Calculated properties

PBEsol on HSE06 geometries gives substitutional Au on the Zr site in monoclinic zirconia in P21/c (charge -2, spin 1/2, about C1 symmetry, nucleus: Zr with 7 O at 2.00 to 2.28 Å, 3.67 Å from the atom with the most spin) (remark: hardly checked against measurements for such a metal; the isotropic part lacks core polarization) an anisotropic component (A∥ − A_iso)/2 of the ⁹¹Zr hyperfine tensor of -1.06 MHz.

HSE06 predicts that substitutional Ta on the Hf site neighboring substitutional Al on the Hf site in HZO (HfZrO4) in Pc (polar orthorhombic phase, Hf and Zr in alternate (001) planes, charge -1, spin 1/2, about C1 symmetry, nucleus: Zr with 7 O at 2.02 to 2.31 Å, 3.43 Å from the atom with the most spin) (remark: hardly checked against measurements for such a metal; the isotropic part lacks core polarization) has an anisotropic component (A∥ − A_iso)/2 of the ⁹¹Zr hyperfine tensor of -0.49 MHz.

PBEsol on HSE06 geometries gives substitutional La on the Zr site neighboring substitutional F on the O site in zircon (ZrSiO4) (charge +1, spin 1/2, about C1 symmetry, nucleus: Zr with 8 O at 2.05 to 2.31 Å, 2.11 Å from the atom with the most spin) (remark: the defect's images may have set the spin's place; the isotropic part lacks core polarization) an anisotropic component (A∥ − A_iso)/2 of the ⁹¹Zr hyperfine tensor of 0.34 MHz.